Calculated properties

Compound & Symmetry & Theory & Result \\
\hline
Mg$_{4}$Sn$_{5}$ & No. 139 & r²SCAN & average Mg Bader charge 1.39 e; average Sn Bader charge -1.11 e \\
Nd(HSeO$_{3}$)(SeO$_{3}$)·2H$_{2}$O & No. 19 & r²SCAN+rVV10 & average Nd Bader charge 2.33 e; average H Bader charge 0.63 e; average Se Bader charge 2.09 e; average O Bader charge -1.21 e \\
Na3MoF6 & P21/c & r²SCAN+U & average Na Bader charge 0.91 e; average Mo Bader charge 2.14 e; average F Bader charge -0.81 e \\
AgMnV2O7 & C2 & r²SCAN+U & average Ag Bader charge 0.78 e; average Mn Bader charge 1.93 e; average V Bader charge 2.29 e; average O Bader charge -1.04 e \\
Mn$_{2}$PuO$_{6}$ & No. 58 & r²SCAN+U & average Mn Bader charge 1.85 e; average Pu Bader charge 2.64 e; average O Bader charge -1.06 e \\
C7H18N2O6 & P21 & r²SCAN+rVV10 & average C Bader charge 0.69 e; average H Bader charge 0.28 e; average O Bader charge -1.27 e; average N Bader charge -1.13 e \\
Mg$_{2}$TiIr$_{5}$Si$_{2}$ & No. 127 & r²SCAN & average Mg Bader charge 1.68 e; average Ti Bader charge 1.57 e; average Ir Bader charge -1.54 e; average Si Bader charge 1.40 e \\
Li$_{4}$AlCr$_{3}$O$_{8}$ & No. 10 & r²SCAN+U & average Li Bader charge 0.90 e; average Al Bader charge 2.58 e; average Cr Bader charge 1.81 e; average O Bader charge -1.45 e \\